At the HSE12s level, W2SiP in No. 99 shows an electronic density of states near the Fermi level (within about 0.2 eV) of 0.241 states/eV per atom and a mean Fermi speed of 7.071 10⁵ m/s. At the LAK level, Zn2Ge2Bi3As in No. 5 shows an electronic density of states near the Fermi level (within about 0.2 eV) of 0.032 states/eV per atom. According to r2SCAN, SrNiRuGe2 in No. 119 (+3% (001) biaxial strain) has an electronic density of states near the Fermi level (within about 0.2 eV) of 0.494 states/eV per atom, an energy difference ΔE with respect to the unstrained lattice of 17.36 meV/atom and an average in-plane normal stress (+ tensile, − compressive) of 4.443 GPa. At the PBEsol level, RbAg2F3 in Immm (on the lattice of RbNa2F3) shows an electronic density of states near the Fermi level (within about 0.2 eV) of 0.136 states/eV per atom. At the LDA level, In4BiSb3 in No. 107 shows an electronic density of states near the Fermi level (within about 0.2 eV) of 0.272 states/eV per atom. According to HISS+SOC, Pt3Rh in P63/mmc has an electronic density of states near the Fermi level (within about 0.2 eV) of 0.959 states/eV per atom. At the BEEF-vdW level, LuGa2Ge2 in No. 139 shows an electronic density of states near the Fermi level (within about 0.2 eV) of 0.401 states/eV per atom. According to optPBE-vdW, SrPbCu2O2Se2 in No. 156 has an electronic density of states near the Fermi level (within about 0.2 eV) of 0.856 states/eV per atom.